First-principles data

compound; space group; case; functional; remark; E_form [eV]
ZrAg3S4; P-43m; neutral Ag vacancy, 32 atoms per supercell, pure elements as reference; SevenNet-0 (machine-learned potential); -; 1.33
Ti7Nb3Ga3Sb3; P-62m; neutral Ti vacancy (15-fold site), 32 atoms per supercell, pure elements as reference; OFR2; doubtful: it includes the strain energy of another functional's geometry; 1.60
MoPd5; Cmmm; neutral Mo vacancy, supercell of 36 atoms, under molybdenum-rich conditions; HSE; doubtful: it includes the strain energy of another functional's geometry; 0.94
Ca2YCu9; C2/m; neutral Ca vacancy, 36 atoms per supercell, pure elements as reference; rev-vdW-DF2; doubtful: it includes the strain energy of another functional's geometry; 1.01